DFT results

## rhombohedral WS2, sheet, 1-layer slab
r2SCAN+D3(BJ)-ATM results
energy of cleavage: 0.32 J/m^2

## H4MgCdO4 in C2/m
PBEsol+D3(BJ) results
electron band mass: 0.35 mₑ

## TaInO4, (001) film, ~8 Å thick, outermost O replaced by Se
GGA-PBE results
E_vac − E_CBM: 5.44 eV

## SnCdSb2, (11-20) film, thickness t ≈ 7 Å (ordered-cell indices)
GGA-PBEsol results
work function Φ: 4.66 eV